Crystal, Space group, Case, Functional, Density of states within about 0.2 eV of the Fermi level [states/eV per atom]
TiPtPdAu, "I-4m2, tetragonal", "(100)-oriented surface, slab thickness = 3.9 Å", r²SCAN, 0.908
Ti6N5, C2/m, "(110) surface, 8.5 Å film", r²SCAN+D3(BJ)-ATM, 0.513